Calculated properties

Task: estimate the HSEsol result for Cs7YbHg4Ge4Te16 (space group P1, No. 1).
Answer: calculated bandgap energy 0.00 eV

Q: What does r2SCAN give for Ca3V2O8 (space group C2/m, No. 12)?
A: The calculated bandgap energy is 3.87 eV.
When Ca3V2O8 (R3c) is measured, the optical gap is 3.5 eV (fundamental absorption boundary, optical absorption).

Task: estimate the HSE06 result for ZnPt(CN)4 (space group P42/mcm, No. 132).
Answer: calculated bandgap energy 5.51 eV

Q: What does HSE06 give for CaZr(SO4)3 (space group R3c, No. 161)?
A: The calculated bandgap energy is 5.91 eV.

Q: What does r2SCANh give for YBi3Nb12O36 (space group Cm)?
A: The calculated bandgap energy is 3.46 eV.

Q: What does r2SCAN give for Sc2Mg2Cu (space group I4/mmm)?
A: The calculated bandgap energy is 0.00 eV.

Task: estimate the HSE06 result for Mg2HgS3 (space group Cc, No. 9).
Answer: calculated bandgap energy 2.83 eV

Q: What does G0W0 with spin-orbit coupling give for B3 MgSe?
A: The calculated bandgap energy is 4.51 eV.
Experimentally, MgSe (F-43m) has a band gap of 4.0 eV (zincblende).

Task: estimate the r2SCAN result for TiWB (space group C2/m).
Answer: calculated bandgap energy 0.00 eV

Task: estimate the HSE06 result for MnAs2O6 (space group P-31m, No. 162).
Answer: calculated bandgap energy 3.91 eV

Q: What does r2SCANh give for Ba7SrNb16O48 (space group Fmm2, No. 42)?
A: The calculated bandgap energy is 3.42 eV.

Q: What does r2SCAN give for HoFeAl (space group Amm2) (remark: 4f levels left out)?
A: The calculated bandgap energy is 0.00 eV.